Computed values

| Compound | Symmetry | System | Functional | ε(0/-) − E$_v$ [eV] | E$_c$ − ε(0/-) [eV] |
|---|---|---|---|---|---|
| cubic scandium oxide | Ia$\bar{3}$, no. 206 | N on the O site (N$_{O}$), spin magnetic moments of 1 and 0 μB in charge states 0 and -1, respectively | HSE06 | 2.19 | 3.51 |